crystal, space group, functional, formation energy [eV/atom]
Y6SiTe7, P-1, r²SCAN+rVV10, -1.6